Simulation summary

- Al5InP2As4 [P3m1], -1% uniaxial strain along [1-100]: TM mh* (harmonic average over directions) 0.314 m_e, tension-positive uniaxial stress -1.049 GPa
- GaSiSbN4 [R3]: r²SCAN V/N 17.0 Å^3/atom
- Co2NiAl3 [P4/mmm]: r²SCAN near-Fermi-level density of states (DOS, window half-width ≈ 0.2 eV) 0.548 states/eV per atom
- TiFe3Al2 [P4/mmm]: PBEsol near-Fermi-level density of states (DOS, window half-width ≈ 0.2 eV) 0.987 states/eV per atom, degree of spin polarisation around EF -52.57 %, arithmetic mean of the Voigt and Reuss shear moduli 107.3 GPa, VRH-averaged elastic modulus E 271.6 GPa, single-crystal elastic constant C11 325.1 GPa, single-crystal elastic constant C12 121.8 GPa
- CrMoRu6 [P-6m2], +1% uniaxial strain along [11-20]: r²SCAN near-Fermi-level density of states (DOS, window half-width ≈ 0.2 eV) 1.045 states/eV per atom, elastic strain energy 1.807 meV per atom, tension-positive uniaxial stress 4.141 GPa
- Ti3Ag3Pd2 [R-3m]: EAM (force field) bulk modulus B0 125 GPa
- La2WO6 [Pmn2_1]: r²SCAN (remark: doubtful) mh* (harmonic average over directions) 2.684 m_e
- CuInSi2O6 [R3]: r²SCAN ρ_calc 5.616 g/cc, mean nearest-neighbor separation 1.829 Å, a 4.802 Å, length of lattice vector c 14.68 Å, mean Si-site bond distance (CN = 6) 1.796 Å
- Ca2Ge4Se3S3 [P2/m]: r²SCAN theoretical E_gap 0.94 eV
- Ba3ZrTi2O9 [Amm2], at 6 GPa: HSE06 theoretical E_gap 3.59 eV
- Os2Rh5Cu [I4/mmm]: PET-OMat-S (machine-learned potential) V/N 13.9 Å^3/atom
- AlB2-type CrB2, -1.5% biaxial strain in the (0001) plane: PBEsol+DMFT maximum dynamically screened moment of a d shell in the paramagnetic state 0.821 μ_B, max. d-shell μ_inst 2.037 μ_B, effective mass enhancement 2.102
- RaCrS2 [P4/nmm], +4.5% biaxial strain in the (001) plane: PBEsol a 4.804 Å, length of lattice vector c 8.960 Å, ρ_calc 5.494 g/cc, mean nearest-neighbor separation 2.587 Å, distance from radium to the closest atom in its first coordination shell 3.137 Å, longest Ra–neighbour distance in the first coordination sphere 3.954 Å
- Ag4CuAuBi2Te8 [I-4m2]: r²SCAN ρ_calc 7.621 g/cc, mean nearest-neighbor separation 2.808 Å, a 8.736 Å, length of lattice vector c 12.17 Å, mean Bi-site bond distance (CN = 4) 3.025 Å
- Sc4BiS3 [I4/mmm], -1% uniaxial strain along [110]: MS0 theoretical E_gap 0.00 eV
- wolframite-type ScTaO4 [P2/c]: TM theoretical minimum vertical band gap 4.252 eV
- In2AlGaSe6 [R3m]: HSE06+D3(BJ) theoretical minimum vertical band gap 1.459 eV
- inverse perovskite Ca3SnO, -1.5% uniaxial strain along [111]: HSE12s theoretical minimum vertical band gap 0.372 eV, elastic strain energy 2.180 meV per atom, tension-positive uniaxial stress -2.001 GPa
- CsHBr2 [I4/mcm]: PBEsol (remark: doubtful) mh* (harmonic average over directions) 1.100 m_e
- HgPb3Se2Te2 [Cmmm], +2.4% biaxial strain in the (010) plane, other dimensions held: PBEsol average in-plane normal stress (+ tensile, − compressive) 2.985 GPa
- UFeS3 [Cmcm]: PBEsol a 3.629 Å, lattice parameter b 10.35 Å, length of lattice vector c 8.433 Å, ρ_calc 8.177 g/cc, mean nearest-neighbor separation 2.364 Å
- Ti2PtCuAl2 [P-6m2], -2.4% uniaxial strain along [1-100]: HSE06 near-Fermi-level density of states (DOS, window half-width ≈ 0.2 eV) 0.576 states/eV per atom, elastic strain energy 6.180 meV per atom, tension-positive uniaxial stress -5.463 GPa
- RbSc2TlSe4 [P-6m2]: rMS-RPBEl theoretical E_gap 1.51 eV
- Ti2Ir3CuSi4 [P-4m2]: HSE06 enthalpy of formation -0.71 eV per atom